Simulation summary

Mg2Pb3 [R-3m] / PET-OMAD-S (machine-learned potential) (remark: without LO-TO splitting) / highest-frequency Γ mode without LO–TO splitting 190 cm^-1
tetragonal Zr4CN [I-4m2], lattice parameters set to Ti4CN values / r²SCAN+SOC / calculated energy band gap 0.00 eV
trigonal ordered Cd0.5Zn0.5S0.75Se0.25 [P3m1] / GGA-PBEsol (remark: doubtful) / average ε_∞ 6.663 / mean phonon thermal conductivity κ_ph at a temperature of 300 K 4.182 W m-1 K-1 / lattice thermal conductivity perpendicular to the c axis at 300 K 4.607 W m-1 K-1 / κ_ph ∥ c at 300 K 3.332 W m-1 K-1 / mean κ_lat of the monoisotopic crystal at T = 300 K 4.276 W m-1 K-1 / isotropically averaged refractive index n(λ → ∞) 2.581
monoclinic LuWN3 [P21/m] / MS0 / ΔE_f -0.96 eV atom⁻¹
La2OTe2 [Ibam] / r²SCAN+D3(BJ)-ATM / calculated energy band gap 0.59 eV
monoclinic Cs5F4Cl [C2/m], +3.38% shear deformation between [100] and [010] / GGA-PBEsol / static ε_r 13.7
tetragonal La4SnSeS2 [I-4m2] / PET-OMat-S (machine-learned potential) / shear sound speed (polycrystalline) 2.347 km/s / Debye temperature derived from elastic moduli 254.0 K
monoclinic SnPbGe3Si3 [Pm], (001)-plane biaxial strain: +1% / GGA-PBEsol / lowest optical phonon frequency at Γ (imaginary shown as negative) 38.27 cm^-1